First-principles data

When a sheet of HgTeSe2 (C2/m) (1 layer) is calculated with TPSS, the ionization potential is 5.42 eV.